Computed values

Boltzmann equation in PET-MAD, on a structure that the potential relaxed and DFT didn't, with K's mass set to 85.5 gives SnAl3KP4 (P3m1) (temperature: 300, mass of: K, mass: 85.5) a mean phonon thermal conductivity at room temperature from ML-potential Boltzmann transport with mass substitution on one element of 8.57 W/(m K), a largest principal value of the MLIP-BTE lattice thermal conductivity tensor at room temperature after mass substitution on one element of 11.73 W/(m K), a smallest eigenvalue of κ_lat (MLIP, phonon BTE, T = 300 K, one element's mass altered) of 2.25 W/(m K), a MLIP-BTE phonon thermal conductivity anisotropy factor (highest/lowest direction) at room temperature with one element's atomic mass modified of 5.20, an average isotopically pure lattice thermal conductivity at room temperature (BTE, machine-learning potential, atomic mass of one element changed) of 8.77 W/(m K) and a phonon ⟨Γ/ω⟩ at room temperature (MLIP, BTE, modified mass for one element) of 0.70 %.